non-crystalline InGaZnO4, In atom (neighbours O at 2.12, 2.14, 2.20 and 2.25 Å; H at 1.87 Å; nearest metal Zn at 2.98 Å; 1.87 Å from the defect) at an O vacancy holding one H (charge +1; as H on metal; the missing O was bonded to 2 In and 2 Zn; nearest metals In at 2.0 Å, Zn at 2.2 Å, Zn at 2.2 Å, In at 2.6 Å and Zn at 3.2 Å); r²SCAN (remark: such values missed their lab check, which had only other elements; a learned potential made the glass); quadrupole coupling C_Q of ¹¹⁵In: 284 MHz; field-gradient asymmetry η: 0.38